Computed values

amorphous Ga-Zn oxide (Ga:Zn = 2:1), O atom (neighbours Ga at 1.87 Å (which has 4 O), Zn at 2.00 Å (5 O), Zn at 2.00 Å (3 O), Ga at 2.33 Å (5 O); H at 2.22 Å; 2.22 Å from the defect) at an O vacancy holding one H (charge -1; as H on metal; the missing O was bonded to 2 Ga and 1 Zn; nearest metals Ga at 1.3 Å, Ga at 2.0 Å, Zn at 2.1 Å, Ga at 3.1 Å and Ga at 3.3 Å)
functional: r²SCAN
remark: such values missed their lab check; a learned potential made the glass; metals trap two of the electrons, and in HSE06 such forms are almost never as stable as charge +1
quadrupole coupling C_Q of ¹⁷O: 4.67 MHz
field-gradient asymmetry η: 0.51

amorphous mixed oxide of indium, gallium and zinc in the atomic proportions 1:2:1, O atom (bonded to 2 Ga and 1 Zn; 2.40 Å from the defect) at an O vacancy holding one H (charge -1; as H on metal; the missing O was bonded to 1 In and 2 Ga; nearest metals In at 1.6 Å, Ga at 1.7 Å, Ga at 2.0 Å, Zn at 3.4 Å and In at 3.8 Å)
functional: r²SCAN
remark: such values missed their lab check; a learned potential made the glass; metals trap two of the electrons, and in HSE06 such forms are almost never as stable as charge +1
quadrupole coupling C_Q of ¹⁷O: 4.69 MHz
field-gradient asymmetry η: 0.20

amorphous In-Ga-Zn oxide (In:Ga:Zn = 5:1:6), O atom (bonded to 1 In, 1 Ga and 2 Zn; 3.54 Å from the defect) at an O vacancy holding one H (charge -1; as H on metal; the missing O was bonded to 2 In and 2 Zn; nearest metals Zn at 1.9 Å, In at 2.1 Å, In at 2.1 Å, Zn at 2.5 Å and In at 3.2 Å)
functional: LAK on r2SCAN geometries
remark: such values missed their lab check; a learned potential made the glass; it may ionize in a larger cell; metals trap two of the electrons, and in HSE06 such forms are almost never as stable as charge +1
quadrupole coupling C_Q of ¹⁷O: 2.28 MHz

amorphous InGaZnO4 (a-InGaZnO4), O atom (bonded to 1 In and 2 Zn; to 1 In and 3 Zn without the defect; 3.34 Å from the defect) at interstitial H (charge -1; as a hydroxyl; nearest metals Zn at 2.3 Å, Ga at 2.4 Å, Zn at 2.6 Å, Ga at 2.7 Å and Zn at 2.7 Å)
functional: HSE06 on r2SCAN geometries
remark: such values missed their lab check; a learned potential made the glass; the structure isn't a minimum in HSE06; it may ionize in a larger cell; metals trap two of the electrons, and in HSE06 such forms are almost never as stable as charge +1; includes a lasting rearrangement of the glass
quadrupole coupling C_Q of ¹⁷O: 3.07 MHz

amorphous In-Ga-Zn oxide (In:Ga:Zn = 3:1:2), O atom (bonded to 3 In and 1 Zn; 3.53 Å from the defect) at an O vacancy (charge 0; the missing O was bonded to 3 In; nearest metals In at 1.8 Å, In at 1.8 Å, In at 2.1 Å, Ga at 3.6 Å and Zn at 3.7 Å)
functional: HSE06 on r2SCAN geometries
remark: such values missed their lab check; a learned potential made the glass
quadrupole coupling C_Q of ¹⁷O: -1.68 MHz

indium zinc oxide (amorphous, 2 In per 1 Zn), O atom (neighbours Zn at 1.97 Å (which has 4 O), In at 2.20 Å (5 O), In at 2.27 Å (7 O), In at 2.37 Å (6 O); 2.76 Å from the defect) at an O vacancy (charge +2; the missing O was bonded to 3 In; nearest metals In at 2.1 Å, In at 2.6 Å, In at 3.4 Å, In at 3.5 Å and In at 3.5 Å)
functional: HSE06 on r2SCAN geometries
remark: such values missed their lab check; a learned potential made the glass
quadrupole coupling C_Q of ¹⁷O: -3.00 MHz
field-gradient asymmetry η: 0.38

amorphous mixed oxide of indium, gallium and zinc in the atomic proportions 2:1:2, O atom (bonded to 1 Ga and 3 Zn; 3.46 Å from the defect) at an O vacancy holding two H (charge +2; as one H on metal and a hydroxyl; the missing O was bonded to 3 In and 1 Ga; nearest metals Ga at 1.8 Å, In at 2.3 Å, In at 2.5 Å, In at 2.5 Å and Ga at 3.6 Å)
functional: LAK on r2SCAN geometries
remark: such values missed their lab check; a learned potential made the glass
quadrupole coupling C_Q of ¹⁷O: -1.77 MHz

amorphous mixed oxide of indium, gallium and zinc in the atomic proportions 3:1:1, O atom (bonded to 3 In and 1 Zn at 1.98 to 2.27 Å), defect-free, quenched sample 4
functional: r2SCAN with semicore states
remark: such values missed their lab check; a learned potential made the glass
quadrupole coupling C_Q of ¹⁷O: 1.75 MHz

indium zinc oxide (amorphous, 1 In per 3 Zn), O atom (bonded to 2 In and 2 Zn at 1.90 to 2.18 Å), defect-free, quenched sample 3
functional: r2SCAN with semicore states
remark: such values missed their lab check; a learned potential made the glass; the sign means little, as η is near 1
quadrupole coupling C_Q of ¹⁷O: 1.97 MHz

amorphous In-Ga-Zn oxide (In:Ga:Zn = 4:1:1), O atom (bonded to 4 In; 2.82 Å from the defect) at an O vacancy holding two H (charge 0; as two H on metals; the missing O was bonded to 3 In and 1 Zn; nearest metals In at 2.1 Å, In at 2.1 Å, In at 2.1 Å, In at 3.3 Å and In at 3.8 Å)
functional: HSE06 on r2SCAN geometries
remark: such values missed their lab check; a learned potential made the glass; includes a lasting rearrangement of the glass; the sign means little, as η is near 1
quadrupole coupling C_Q of ¹⁷O: -2.03 MHz

amorphous In-Ga oxide (In:Ga = 1:5), O atom (bonded to 1 In and 3 Ga; 2.59 Å from the defect) at interstitial H (charge -1; as H on metal; nearest metals Ga at 1.7 Å, In at 2.0 Å, Ga at 3.1 Å, Ga at 3.2 Å and Ga at 3.2 Å)
functional: LAK on r2SCAN geometries
remark: such values missed their lab check; a learned potential made the glass; usually not the lowest form at this charge; includes a lasting rearrangement of the glass; the sign means little, as η is near 1
quadrupole coupling C_Q of ¹⁷O: 1.53 MHz

amorphous mixed oxide of indium, gallium and zinc in the atomic proportions 2:1:3, O atom (bonded to 1 In, 1 Ga and 2 Zn; 3.80 Å from the defect) at interstitial H (charge -1; as a hydroxyl; nearest metals Zn at 2.4 Å, Zn at 2.5 Å, In at 2.6 Å, In at 2.6 Å and In at 2.7 Å)
functional: r²SCAN
remark: such values missed their lab check; a learned potential made the glass; metals trap two of the electrons, and in HSE06 such forms are almost never as stable as charge +1; includes a lasting rearrangement of the glass; the sign means little, as η is near 1
quadrupole coupling C_Q of ¹⁷O: 2.03 MHz
field-gradient asymmetry η: 0.95